Simulation summary

crystal, space group, experimental value, method, bulk over shear modulus, longitudinal sound speed [km/s], transverse sound speed [km/s], mean sound speed [km/s], Debye temperature [K], minimum lattice thermal conductivity [W/(m K)]
V2FeCuO7, "C2, monoclinic", -, r2SCAN+U, 3.01, 6.25, 3.00, 3.37, 438, 1.3
orthorhombic perovskite VCaO3, -, Debye temperature 368 K, r2SCAN+U, 1.85, 8.63, 4.83, 5.38, 725, 2.1
KZn2(HPO4)(PO4), P-1, -, r²SCAN, 2.62, 4.74, 2.38, 2.67, 328, 0.90
CdMnC2O6, "R-3, rhombohedral", -, r2SCAN+U, 2.63, 6.12, 3.08, 3.45, 464, 1.4